Calculated properties

| compound | symmetry | case | functional | remark | theoretical bandgap energy [eV] | expt. |
|---|---|---|---|---|---|---|
| AlGaP2Se8 | C2 | - | DFT-PBEsol | - | 0.9 | - |
| C2Si3 | Cm | - | DFT-PBE | - | 0.0 | - |
| orthorhombic ZnGeN2 | - | - | DFT-PBEsol | - | 1.8 | band gap 3.2 eV |
| WMoSTe3 | P3m1 | +2.4% uniaxial strain along [1-100] | B3PW91 | doubtful: the step to a band edge, which was taken from another method's bands, may not hold here | 0.9 | - |